Calculated properties

When interstitial H close to the interface of HfO2 on the In-terminated (001) surface of InAs (6.2 Å into the InAs from interface 1, the upper cation-terminated (001) face of InAs against HfO2, bonded to 1 As at charge +1, bonded to 1 In at charge -1) is calculated with HSE06 (remark: one site in one model; one charge is only metastable; its depth differs with its charge; this method missed its lab check), the Et − Ev (+1/-1), InAs is 0.87 eV, the energy from the +1/-1 defect transition level up to the InAs CBM is -0.63 eV, the (+1/-1) charge transition level above the a-HfO2 VBM is 3.41 eV, the trap depth below the conduction band of amorphous HfO2, +1/-1 transition is 2.14 eV, the Et − Ev (0/-1), InAs is 0.57 eV and the energy from the 0/-1 defect transition level up to the InAs CBM is -0.33 eV.
When the oxygen vacancy near the interface between Al2O3 and In-terminated InAs(001) (3.2 Å into the amorphous Al2O3 from interface 2, the lower cation-terminated (001) face of InAs against Al2O3, at a site bonded to 3 Al) is calculated with HISS (remark: one site in one model; one charge is only metastable; a nearby site is lower; a lower state of another sort isn't counted; the same calculation in HSE06 missed its lab check), the Et − Ev (+1/0), InAs is 1.02 eV.